We ran SevenNet-l3i5 (machine-learned potential) on H2GeMoO6 in R-3 and found that its lowest zone-centre optic mode frequency (negative when imaginary) is -1538 cm^-1.